[DFT-PBEsol] BaRhO6Br (space group P312) (remark: doubtful: two programs disagree under PBEsol): hole mass (harmonic mean over directions) = 1.340 m_e
[r2SCAN+D3(BJ)] Sc2SeO5 (space group Aem2) (remark: doubtful): hole mass (harmonic mean over directions) = 2.462 m_e
[mBJ] Y2ScGaO6 (space group R-3) (remark: doubtful): hole mass (harmonic mean over directions) = 1.786 m_e
[r2SCAN+D3(BJ)-ATM] Ca2Ti2SnO8 (space group C2/m), under uniaxial strain of -1.5% in the [001] direction (remark: doubtful): hole mass (harmonic mean over directions) = 2.473 m_e
[vdW-DF2] CaH2F4 (space group Fddd): hole mass (harmonic mean over directions) = 4.410 m_e
[DFT (r2SCAN)] MgV2O5 (space group Cmcm), external pressure of 12 GPa (remark: doubtful): hole mass (harmonic mean over directions) = 4.103 m_e
[DFT-PBEsol] Y3LuS4Te2 (space group P-1), P-1 order with 43% unlike pairs: hole mass (harmonic mean over directions) = 0.331 m_e, energy relative to the C2 order = 0.708 meV/atom
[DFT-PBEsol] CdHgS2 (space group Pna21), biaxially strained by -0.75% in the (001) plane (remark: doubtful: the gap is so narrow that the bands may be inverted): hole mass (harmonic mean over directions) = 0.124 m_e
[DFT (LDA)] RbMnBiCl6 (space group P312) (remark: doubtful): hole mass (harmonic mean over directions) = 3.016 m_e
[rVV10] NaNCO (space group Cm) (remark: doubtful): hole mass (harmonic mean over directions) = 2.511 m_e
[PBEsol+SOC] NiO (space group R-3m), under uniaxial strain of +1.5% in the [1-100] direction (remark: doubtful): hole mass (harmonic mean over directions) = 0.867 m_e [observed: unstrained NiO (rocksalt, Fm-3m): hole mass = 6 m_e]
[DFT-PBEsol] Cu4InGaAl2S8 (space group Amm2), under uniaxial strain of -2% in the [100] direction: hole mass (harmonic mean over directions) = 0.416 m_e, energy relative to the unstrained cell = 2.387 meV/atom, uniaxial stress, positive in tension = -1.952 GPa